Computed values

## cubic Ta7Co in Pm-3
mBEEF results
cell volume per atom: 16.7 A^3/atom

## monoclinic Cu2SiSe3 in Cm, Cm order
PET-OMat-S (machine-learned potential) results
cell volume per atom: 21.6 A^3/atom

## monoclinic LaYFe2CSi2 in Cm, +2.4% uniaxial strain along [010]
PBEsol results
cell volume per atom: 16.1 A^3/atom

## monoclinic FeCoNi2B4 in Pm, +3% uniaxial strain along [100]
PBEsol results
cell volume per atom: 7.8 A^3/atom